First-principles data

IrAsO4 [C2/c] was studied in DFT (PBEsol), where its near-Fermi-level density of states (DOS, window half-width ≈ 0.4 eV) equals 0.414 states/eV per atom.
TiNb5B3 [R3] (on the lattice of TiNb5C3) was studied in HSE06 hybrid DFT, where its near-Fermi-level density of states (DOS, window half-width ≈ 0.2 eV) equals 0.421 states/eV per atom.